r²SCAN gives decohesion at a (0001) layer of copper atoms substituting for ruthenium in Ru [P6$_{3}$/mmc, No. 194] (Γ_Cu = 15.79 nm⁻² (1 per primitive 2D cell), cell charge q = 0, cleaved between atomic planes spaced by 2.13 Å) a cohesive stress at a rigid separation of 2.2 Å of 5.24 GPa.